formula  symmetry  case  method  remark  surface energy γ [J/m2]
Zr₄SiAs  Pmc2₁, orthorhombic  (102) face  DFT (r2SCAN)  -  1.65
AsTeSe  C2/m  (10-2) surface  r2SCAN+rVV10  -  0.18
Ba₃Ru₂O₉  R3̄c, rhombohedral  (011̄2) face  DFT (r2SCAN)  -  0.39
La₃Pt₅  P6̄2m, hexagonal  (202̄1) face  DFT (r2SCAN)  -  1.16
K₂Pt₂Sn  Immm, orthorhombic  (001) face  r2SCAN+rVV10  -  0.37
Nb₆Zn₇  R3̄m, rhombohedral  (202̄5) face  DFT (r2SCAN)  -  2.19
MoSi2-type Ti₂Zn  -  (110) face  DFT (r2SCAN)  -  2.09
Ni₂₅Si₉  P3̄, trigonal  (0001) face, spin-restricted  DFT (r2SCAN)  -  2.25
Ru2VGa  Fm-3m  (331) surface  DFT (r2SCAN)  -  2.87
HfVIr  Imma, orthorhombic  (211) face  DFT (r2SCAN)  -  2.74
YGe2  Cmmm  (010) surface  DFT (PBEsol)  -  0.79
ThMn2Ge2  I4/mmm  (116) surface  DFT (r2SCAN)  -  1.35
Fe₅Co  Cmmm, orthorhombic  (021) face  DFT (r2SCAN)  -  2.76
C40 NbSi2  P6222  (21-30) surface  DFT-LDA  -  2.52
Sr₃Sn₅  Cmcm, orthorhombic  (221) face  DFT (r2SCAN)  perhaps lowered by a distortion  0.52
Mn₃N  P6₃22, hexagonal  (202̄1) face  DFT (r2SCAN)  -  1.63
FeCo₃Ga₄  P4/mmm, tetragonal  (110) face  DFT (r2SCAN)  -  1.59
Ba3CaO4  Amm2  (010) surface  DFT (r2SCAN)  -  0.57
Ag₁₆Cd₈Si₇CS₃₂  Cm, monoclinic  (010) face  DFT (r2SCAN)  -  0.52
Y3GaO6  Cmc21  (110) surface  r2SCAN+rVV10  -  1.32
Ba₄Zn₃Al  Pmm2, orthorhombic  (012) face  DFT (r2SCAN)  -  0.54
RuSi26C27  F-43m  (111) surface  DFT (r2SCAN)  may be polar  3.57
Ba₂Ti₃O₈  C2/m, monoclinic  (311̄) face  DFT (r2SCAN)  -  0.42
Y₈Sc₁₈GaN₂₇  P3m1, trigonal  (112̄0) face  DFT (r2SCAN)  -  2.48
TaPt2  Immm  (001) surface  DFT (r2SCAN)  -  2.44
LuYO₂(O₂)  Cm, monoclinic  (201) face  DFT (r2SCAN)  -  1.13
BaCa₂Al₂Si₂  Immm, orthorhombic  (001) face  DFT (r2SCAN)  -  0.60
aragonite-type SrCO₃  -  (201) face  r2SCAN+rVV10  -  0.73
LiCa₃OsO₆  R3̄c, rhombohedral  (101̄1) face  DFT (r2SCAN)  may be polar  1.36
RuNbO4  I41md  (112) surface  DFT (r2SCAN)  -  1.50
Y₁₂Cu₅In  Immm, orthorhombic  (110) face  DFT (PBEsol)  -  1.19
DyCo₂Ge₂  I4/mmm, tetragonal  (103) face  DFT (r2SCAN)  -  1.31